Computed values

crystal & space group & case & method & remark & result & expt. \\
\hline
Ru2Ge3 & P-4c2 & W substituting for Ru (site 1 of 3), 1 in 16 & HSE & doubtful: the moment doesn't fit the electron count, so bands are partly filled on this k-mesh & calculated largest gap near EF 0.404 eV; calculated electronic gap between occupied and empty levels 0.000 eV; total spin magnetic moment of the cell 1.75 Bohr magnetons; highest spin magnetic moment among all atomic sites 0.760 Bohr magnetons & undoped Ru2Ge3 (tetragonal (high-temperature), P-4c2): band gap = 0.34 eV (high-temperature phase, from resistivity, resistivity vs temperature) \\
hexagonal SrTa4O11 (strontium tantalum oxide) & P6322 & niobium atom occupying a tantalum lattice site (site 2 of 2), on 1 of 8 sublattice sites & HSE & doubtful & substitution energy 0.75 eV & - \\
monoclinic intermetallic Ga8Al3 & C2/m & - & TM & doubtful: it includes the strain energy of another functional's geometry & E_form 0.01 eV atom⁻¹ & - \\
triclinic CuRb4Si2O7 & P-1 & neutral vacancy on the oxygen sublattice (site 4 of 4), 28 atoms/cell & r²SCAN & - & total spin magnetic moment of the cell 2 Bohr magnetons; highest spin magnetic moment among all atomic sites 0.617 Bohr magnetons & - \\
orthorhombic Pb3O4 (lead oxide) & Pbam & indium atom occupying a lead lattice site (site 1 of 2), on 1 of 12 sublattice sites & SOGGA & doubtful: it includes the strain energy of another functional's geometry & substitution energy -0.69 eV & - \\
PuCu2Si2 & I4/mmm & (100) surface, 7.9 Å film & GGA-PBEsol & not the ground state & surface energy σ 1.85 J/m^2 & - \\
Zr3Ti3SiAs2 & P31m & P substituting for As, 1 in 6 & HSE & - & N(E) within ~0.4 eV of EF 0.341 states/eV per atom & - \\
rhombohedral Rb3K2CuSb2 (rubidium potassium copper antimonide) & R-3m & barium atom occupying a rubidium lattice site (next to 3 Cu, 4 K, 4 Rb and 3 Sb), on 1 of 12 sublattice sites & TM & doubtful: it includes the strain energy of another functional's geometry & substitution energy 0.26 eV & - \\